{"formula": "Al on Hf's site in a stack of amorphous HfO2 between TiN(001) electrodes with 5.2 more O per nm²", "case": "3.1 Å from the electrode's outer plane at interface 1, in the amorphous HfO2, at a site bonded to 1 N + 7 O, 8.6×10¹³ per cm²", "xc": "LAK", "remark": "one site in one model; the defect moves or rebonds away from this site; includes a wider rearrangement of the stack; only its sign was checked against measurements", "electron Schottky barrier shift (positive if the effective work function rises) [eV]": 0.08}
{"formula": "interstitial Cl in a stack of orthorhombic Hf0.5Zr0.5O2 between TiN(111) electrodes with 5.6 more O per nm²", "case": "1.5 Å from the outermost atomic plane of the electrode at interface 1, 6.3×10¹³ cm⁻²", "xc": "HSE", "remark": "one site in one model; the defect moves or rebonds away from this site; run without spin; only its sign was checked against measurements", "electron Schottky barrier shift (positive if the effective work function rises) [eV]": -0.15}
{"formula": "La on Al's site in a stack of amorphous Al2O3 between TiN(001) electrodes with 5.2 more O per nm²", "case": "3.6 Å from the electrode's outer plane at interface 1, in the amorphous Al2O3, at a site bonded to 1 N + 5 O, 8.6×10¹³ per cm²", "xc": "r²SCAN", "remark": "one site in one model; the defect moves or rebonds away from this site; includes a wider rearrangement of the stack; only its sign was checked against measurements", "electron Schottky barrier shift (positive if the effective work function rises) [eV]": -0.94}
{"formula": "O vacancy in a stack of orthorhombic Hf0.5Zr0.5O2 between W(001) electrodes with 6.0 more O per nm²", "case": "in o-Hf0.5Zr0.5O2, 3.9 Å from the electrode surface plane at interface 2, 2 Hf + 1 Zr site coordination, areal density 7.5×10¹³ cm⁻²", "xc": "LAK", "remark": "one site in one model; includes a wider rearrangement of the stack; only its sign was checked against measurements", "electron Schottky barrier shift (positive if the effective work function rises) [eV]": 0.02}
{"formula": "interstitial H in a TiN(001)/a-ZrO2/TiN(001) stack", "case": "1.8 Å from the outermost atomic plane of the electrode at interface 1, 8.6×10¹³ cm⁻²", "xc": "GGA-PBEsol", "remark": "one site in one model; the oxide holds a little charge at the Fermi level; only its sign was checked against measurements", "electron Schottky barrier shift (positive if the effective work function rises) [eV]": -0.06}
{"formula": "O-vacancy defect in a sandwich of Mo(110), amorphous Al2O3 and Mo(110)", "case": "distance to the outermost electrode plane 3.3 Å, interface 2, in am-Al2O3, coordination 3 Al, sheet density 8.9×10¹³ cm⁻²", "xc": "GGA-PBEsol", "remark": "one site in one model; includes a wider rearrangement of the stack; another form of the defect shifts it differently; only its sign was checked against measurements", "electron Schottky barrier shift (positive if the effective work function rises) [eV]": -0.56}
{"formula": "Al in place of Hf in the a-HfO2 stack between TaN(001) electrodes", "case": "site coordinated to 1 N and 6 O, 2.4 Å from the electrode's surface plane at interface 1, 8.0×10¹³ cm⁻²", "xc": "HSE", "remark": "one site in one model; includes another atom's leaving its site; includes a wider rearrangement of the stack; only its sign was checked against measurements", "electron Schottky barrier shift (positive if the effective work function rises) [eV]": -0.10}
{"formula": "O interstitial in a stack of monoclinic HfO2(010) between two Mo(110) electrodes", "case": "1.4 Å from the outermost atomic plane of the electrode at interface 2, 9.4×10¹³ cm⁻²", "xc": "GGA-PBEsol", "remark": "one site in one model; only its sign was checked against measurements", "electron Schottky barrier shift (positive if the effective work function rises) [eV]": 0.07}
{"formula": "Y replacing Hf in the Ti3AlC(001)/m-HfO2(001)/Ti3AlC(001) MIM stack", "case": "2.9 Å from the electrode's outer plane at interface 1, at a site bonded to 6 O, 7.5×10¹³ per cm²", "xc": "GGA-PBEsol", "remark": "one site in one model; the oxide holds a little charge at the Fermi level; only its sign was checked against measurements", "electron Schottky barrier shift (positive if the effective work function rises) [eV]": 0.11}
{"formula": "interstitial F in a stack of monoclinic HfO2(001) sandwiched between TaC(001) electrodes", "case": "2.3 Å from the outermost atomic plane of the electrode at interface 1, 7.5×10¹³ cm⁻²", "xc": "r²SCAN", "remark": "one site in one model; only its sign was checked against measurements", "electron Schottky barrier shift (positive if the effective work function rises) [eV]": 0.18}
{"formula": "H interstitial in a stack of monoclinic HfO2(010) between two W(110) electrodes", "case": "2.0 Å from the outermost atomic plane of the electrode at interface 1, 9.4×10¹³ cm⁻²", "xc": "r²SCAN", "remark": "one site in one model; only its sign was checked against measurements", "electron Schottky barrier shift (positive if the effective work function rises) [eV]": 0.01}
{"formula": "N vacancy in a TaN(001)/amorphous Al2O3/TaN(001) stack with 4.8 more O per nm²", "case": "electrode termination layer at interface 1, number of Ta neighbours = 5, sheet density 8.0×10¹³/cm²", "xc": "HSE", "remark": "one site in one model; includes a wider rearrangement of the stack; only its sign was checked against measurements", "electron Schottky barrier shift (positive if the effective work function rises) [eV]": 0.16}